{"compound": "Pd2AsTe", "system": "(11-20) film, film thickness ~8 Å", "method": "optB88-vdW", "average DOS within approximately ±0.2 eV of the Fermi level [states/eV per atom]": 0.472}
{"compound": "corundum-type vanadium trioxide", "space_group": "R-3c", "method": "r2SCAN+D3(BJ)", "average DOS within approximately ±0.2 eV of the Fermi level [states/eV per atom]": 0.516, "spin polarisation of the electronic states near the Fermi level [%]": 100, "maximum site-projected spin moment [Bohr magnetons]": 1.654, "measured": "ordered moment = 1.2 μB (for V)"}
{"compound": "Ru2CoNi2Al5", "space_group": "P4/mmm", "method": "DFT (PBEsol)", "remark": "doubtful", "average DOS within approximately ±0.2 eV of the Fermi level [states/eV per atom]": 0.457}
{"compound": "In2Pt(101) slab", "space_group": "I4/mcm", "system": "film thickness 10.6 Å", "method": "r2SCAN+SOC", "remark": "doubtful", "average DOS within approximately ±0.2 eV of the Fermi level [states/eV per atom]": 0.454}
{"compound": "TaZrC(110) slab", "space_group": "C2/m", "system": "film thickness 9.1 Å", "method": "hybrid DFT (HSE06)", "average DOS within approximately ±0.2 eV of the Fermi level [states/eV per atom]": 0.482}
{"compound": "AgScAs2", "system": "(101) film, slab thickness of about 11 Å, indexed in the ordered cell, Ag atoms nearest the surface replaced with Li", "method": "DFT (r2SCAN)", "average DOS within approximately ±0.2 eV of the Fermi level [states/eV per atom]": 0.377}
{"compound": "In2Hf", "system": "(001) film, around 13 angstroms thick, outermost indium swapped out for aluminum", "method": "rev-vdW-DF2", "average DOS within approximately ±0.2 eV of the Fermi level [states/eV per atom]": 0.424}
{"compound": "BaIr2GaSn", "space_group": "P4/nmm", "system": "(100) surface, 6.6 Å film", "method": "r2SCAN+SOC", "average DOS within approximately ±0.2 eV of the Fermi level [states/eV per atom]": 0.558}
{"compound": "Al3Zn2(11-20) slab", "space_group": "P-3m1", "system": "film thickness 9.8 Å", "method": "hybrid DFT (HSE06)", "average DOS within approximately ±0.2 eV of the Fermi level [states/eV per atom]": 0.343}
{"compound": "Au2Ta3", "space_group": "I4/mmm", "method": "WC", "average DOS within approximately ±0.2 eV of the Fermi level [states/eV per atom]": 0.605}
{"compound": "AgNiSe3(010) slab", "space_group": "C2/m", "system": "film thickness 5.8 Å", "method": "DFT (PBEsol)", "average DOS within approximately ±0.2 eV of the Fermi level [states/eV per atom]": 0.378}
{"compound": "CoSn4", "space_group": "Ccce", "system": "(110) surface, 8.2 Å film", "method": "DFT (PBEsol)", "average DOS within approximately ±0.2 eV of the Fermi level [states/eV per atom]": 0.641}
{"compound": "Cr5V3(110) slab", "space_group": "P4/mmm", "system": "film thickness 8.1 Å", "method": "HISS", "average DOS within approximately ±0.2 eV of the Fermi level [states/eV per atom]": 0.543}
{"compound": "Zn3Ni2Nb(110) slab", "space_group": "P4/mmm", "system": "film thickness 8.1 Å", "method": "DFT (r2SCAN)", "average DOS within approximately ±0.2 eV of the Fermi level [states/eV per atom]": 0.571}
{"compound": "In5Hf2", "system": "(100) film, film thickness ~10 Å", "method": "DFT-LDA", "average DOS within approximately ±0.2 eV of the Fermi level [states/eV per atom]": 0.762}
{"compound": "1T-titanium(IV) telluride", "system": "sheet, 3L", "method": "DFT-LDA", "average DOS within approximately ±0.2 eV of the Fermi level [states/eV per atom]": 0.506}